GaTi4C2Se (space group P-6m2, No. 187) / AM05 / density of states within about 0.2 eV of the Fermi level: 0.273 states/eV per atom
Tl4SSe (space group C2/m, No. 12), -2.4% biaxial strain in the (010) plane / r2SCAN+rVV10 / computed band gap: 0.00 eV
Ga5InP2As4 (space group Pm, No. 6), +1.2% biaxial strain in the (001) plane / GLLB-SC / computed smallest direct gap: 0.906 eV
FeCo3Au3 (space group Cm), +1.5% uniaxial strain along [100] / r²SCAN / net magnetic moment: 1.27 μB/atom